Simulation summary

| formula | method | result |
|---|---|---|
| cubic Rb₂Te(111) with a trigonal MgO₂H₂(0001) overlayer | r2SCAN+rVV10 | work of separation 0.480 J/m²; shortest distance across 2.62 Å; interface dipole -0.300 eV |
| Os(0001)/C-ended WC(0001) (tungsten carbide type) | r2SCAN+rVV10 | work of separation 6.42 J/m²; work of adhesion (at most twice the metal's surface energy) 6.42 J/m²; contact angle 40.3 degrees; spacing 1.46 Å |
| cubic Rb₂SnCl₆(111) with a tetragonal ZnP₂(001) overlayer, fit 2 | r2SCAN+rVV10 | work of separation 0.215 J/m²; shortest distance across 2.69 Å; interface dipole 0.693 eV |
| cubic CdS(111)A with a trigonal Ge₂Sb₂Te₅(0001) overlayer | r2SCAN+rVV10 | work of separation 0.378 J/m²; shortest distance across 3.18 Å; interface dipole -0.445 eV |